First-principles data

compound	space group	method	result
SrFe2S4	I422	r2SCAN	maximum atomic magnetic moment μ_max 3.30 μB; μ_0M_s 0.00 T
orthorhombic AgFeCl3	Cmcm	r2SCAN	maximum atomic magnetic moment μ_max 3.52 μB; μ_0M_s 0.00 T; energy gain of the FM state over the most stable alternative spin configuration -29 meV per magnetic atom